Simulation summary

We ran r2SCAN meta-GGA on V_Cu^0 in CuIn4 (space group No. 12) (30-atom cell) and found that its density of states within about 0.4 eV of the Fermi level is 0.394 states/eV per atom.
When W substituting for V in γ-VH2 (space group Fm-3m) (1 in 16) is calculated with AM05, the density of states within about 0.4 eV of the Fermi level is 0.509 states/eV per atom.
We ran HSE06 hybrid DFT on Sc3Cu2Ga3 (space group No. 63) and found that its density of states within about 0.4 eV of the Fermi level is 0.423 states/eV per atom.
We ran SOGGA11 on Sb_Ge (site 2 of 3) in Sn2Ge3 (space group No. 12) (1 in 18) and found that its density of states within about 0.4 eV of the Fermi level is 0.222 states/eV per atom.
We ran r²SCAN-L on ScZrRuAg (space group No. 99) and found that its density of states within about 0.4 eV of the Fermi level is 0.812 states/eV per atom.
When a neutral Hf-on-Nb antisite in HfNb2IrO8 (space group Cmmm) (24-atom cell) is calculated with HSE06 hybrid DFT, the density of states within about 0.4 eV of the Fermi level is 0.063 states/eV per atom.
When Ti4TaNb3Ru8 (space group No. 166) is calculated with HSE06 hybrid DFT, the density of states within about 0.4 eV of the Fermi level is 0.702 states/eV per atom.
When CrPd5Te (space group No. 123) is calculated with r2SCAN meta-GGA (remark: not the ground state), the density of states within about 0.4 eV of the Fermi level is 0.761 states/eV per atom, the spin polarisation near the Fermi level is 61.55 % and the largest spin moment on one atom is 3.682 μB.
When YSc2Hf3CN5 (space group No. 8) is calculated with DFT (PBEsol), the density of states within about 0.4 eV of the Fermi level is 0.183 states/eV per atom and the energy of mixing from YSc2Hf3N6 and YSc2Hf3C6 in the C2/m structure is -56.11 meV/atom.
We ran r2SCAN meta-GGA on W substituting for V in VRh (space group P4/mmm) (1 in 16) and found that its density of states within about 0.4 eV of the Fermi level is 1.001 states/eV per atom.
When Mn substituting for V in A15 V3Pd (space group Pm-3n) (1 in 24) is calculated with DFT (PBEsol), the density of states within about 0.4 eV of the Fermi level is 1.317 states/eV per atom, the spin polarisation near the Fermi level is -0.46 % and the largest spin moment on one atom is 1.921 μB.
When Sb_Pd^0 (5-fold site) in Sr2CaPd3Sb4 (space group No. 115) (30-atom cell) is calculated with r2SCAN meta-GGA, the density of states within about 0.4 eV of the Fermi level is 0.405 states/eV per atom.